First-principles data

At the B3LYP-D4/C-PCM with no outer waters level, aqueous [TeO(H3SiO4)(OH)4]⁻ (octahedral, singlet, ligand bound by 1 O, protonated at O ×3; ligand, in any protonation state: silicate) shows an interatomic distance from Te to the ligand's O donor atom of 2.013 Å, a d(Te–O_oxo) of 1.861 Å, a shortest distance from Te to a coordinated hydroxide oxygen of 1.987 Å and a max. tellurium–hydroxide bond length r(Te–OH) of 1.999 Å.